DFT results

ordered TaAs0.5P0.5 (space group Imm2, no. 44), (0 1 0) slab, 3.4 Å thick
functional: DFT (PBE)
surface energy σ: 1.74 J/m²

yttrium sesquichloride (space group C2/m, no. 12), (0 1 0) slab, 5.8 Å thick
functional: DFT (PBE)
surface energy σ: 0.59 J/m²

TiMo (space group Cmmm, no. 65), (0 1 0) slab, 11.6 Å thick
functional: DFT-LDA
surface energy σ: 2.62 J/m²

cinnabar-type mercury telluride, (10-10) slab, 11.0 Å thick
functional: DFT-LDA
remark: doubtful: it includes the strain energy of another functional's geometry
surface energy σ: 0.54 J/m²

B31 rhodium germanide, (0 0 1) slab, 13.0 Å thick
functional: PET-OMat-S (machine-learned potential)
surface energy σ: 1.38 J/m²

anatase TiO2 (space group I41/amd), (110) surface, 6.7 Å film
functional: SevenNet-0 (machine-learned potential)
surface energy σ: 1.19 J/m²
expt.: TiO2 (anatase, I41/amd): mean surface energy = 0.74 J/m² (anhydrous surface)

MoN (space group P63/mmc), (11-20) surface, 4.2 Å film
functional: DFT-LDA
remark: doubtful: it includes the strain energy of another functional's geometry
surface energy σ: 3.01 J/m²

aluminum diboride (space group P6/mmm, no. 191), (11-20) slab, 10.5 Å thick
functional: rSCAN
remark: doubtful: it includes the strain energy of another functional's geometry
surface energy σ: 2.14 J/m²